First-principles data

r2SCAN predicts that the (211) facet of LiCu<sub>3</sub> [Pm-3m, #221] has a work function of 3.74 eV.